Simulation summary

## one Pt atom on free-standing monolayer 1H-MoS2 with two S vacancies, one in each face and as close as they can be, at 2% biaxial tension, at the transition state for passing through
r2SCAN+rVV10 results
remark: the spin state depends on the k-mesh; the top is a crossing of two electronic states
Hirshfeld magnetic moment of Pt: 0.00 μ_B
total magnetization: 0.0 μ_B